Computed values

RPBE + transition-state theory with r2SCAN vibrations run on Ti adatom on Si/Ti-terminated C54 TiSi2(100), ideal cut, with a the shortest axis and c the longest (remark: the same calculation in r2SCAN missed its lab check on pure metals' adatoms; a lower path may exist; may depend on the cell's size; may not be converged with the cell's size; uses lower magnetic states in which it wasn't relaxed; this ideal face wouldn't be stable in equilibrium; the path runs obliquely to this direction) finished: log10 of the defect diffusion coefficient along [0-11] in cm²/s at 300 °C = -18.0
rev-vdW-DF2 run on reaction Rh(EtCp)(cod)* → Rh(cod)* + (EtCp)* on Rh(211) precovered with 7.9 O per nm², 1.78 nm² cell, cod: 1,5-cyclooctadiene (remark: this method missed its lab check on clean surfaces' barriers; any barrier to entering the layer is left out) finished: energy of the activated complex relative to the reactant in the gas phase = -0.49 eV
optB88-vdW//rev-vdW-DF2 run on H elimination from adsorbed SiHCl3 to adsorbed SiCl3 on Si-terminated CoSi2(111) carrying 3.4 EtCp/nm², 1.49 nm² cell (remark: the same calculation in rev-vdW-DF2 missed its lab check on clean surfaces' barriers; the layer has a lower arrangement that the search missed; the barrier may be too high, as the path starts above the reactants' lowest state; the layer rearranges into a higher form than its reference, and a lower one may exist; the barrier may be too low, as DFT didn't follow the whole path) finished: transition-state energy relative to the adsorbed reactant = 2.25 eV, energy of the activated complex relative to the reactant in the gas phase = 1.67 eV
RPBE//rev-vdW-DF2 run on adlayer of AlF on the Al-terminated (10-11) surface of Ni2Al3, 1.21 nm² cell (remark: not checked against measurements; lies above a mixture of thinner and denser layers in rev-vdW-DF2) finished: ΔE_ads per adsorbate (mean, 2.5 nm^-2, negative = exothermic) = -1.74 eV, ΔE_ads per adsorbate (mean, 4.1 nm^-2, negative = exothermic) = -1.61 eV, ΔE_ads per adsorbate (mean, 6.6 nm^-2, negative = exothermic) = -1.65 eV
RPBE//rev-vdW-DF2 run on NH2 adsorbed on Ru(0001) precovered with 1.9 (MeCp) per nm², 1.59 nm² cell (remark: the same calculation in rev-vdW-DF2 missed its lab check on clean surfaces) finished: formation energy (reference species: NH3(g), H2(g)) = 0.04 eV
PBEsol run on Mg adatom on Mo(100) finished: d_min(adatom–Mo) at the saddle point of the lowest-energy hopping path = 2.78 Å, Δz from the clean surface's topmost atom, at the saddle point of the hop with the lowest activation energy = 2.12 Å, net Bader charge at the saddle point of the lowest-energy hopping path = 0.77 e, magnitude of the adatom's Hirshfeld spin moment at the transition state of the lowest-barrier hop = 0.00 μB
HSE06 run on Ga on As's site near the interface of pseudomorphic Al0.25Ga0.75As on GaAs(001), 0.9 Å into the GaAs from interface 1, at a site bonded to 4 Ga (remark: one site in one model; not converged with the cell's size; this method missed its lab check) finished: disproportionation energy U_eff for 2 D^q → D^(q+1) + D^(q−1), q = +1 = 0.26 eV, disproportionation energy U_eff for 2 D^q → D^(q+1) + D^(q−1), q = 0 = 0.35 eV, disproportionation energy U_eff for 2 D^q → D^(q+1) + D^(q−1), q = -1 = 0.37 eV
DD-PBE0 on HSE06 geometries run on hexagonal boron nitride, Be_{B}–C_{B} pair, at the measured lattice, charge -1, spin 1/2, about Cs symmetry, nucleus: N with 1 C at 1.36 Å, 1 B at 1.41 Å and 1 Be at 1.56 Å, 1.36 Å from the atom with the most spin finished: ¹⁴N Fermi contact hyperfine constant = -7.10 MHz, nitrogen-14 anisotropic hyperfine parameter (A∥ − a)/2 = 1.51 MHz, ¹⁴N nuclear quadrupole coupling constant = -2.70 MHz, ∫(ρ↑ − ρ↓) dV over the atom's Voronoi cell = 0.034 electrons